A gain peak (mostly the rock of CH3 bonded to N) in the infrared difference spectrum (after less before, reacting groups only, field normal to the surface, 20 cm-1 line width) of the step SiMe3(NMe2) → SiMe3* + NMe2* on bare α-quartz SiO2(0001), closed by siloxane bridges (1.4 nm² cell) was studied in r²SCAN+rVV10 (remark: not checked against measurements; the product may have lower forms), where its infrared intensity gained (per cell, as that of one line of the same height) equals 23 km/mol.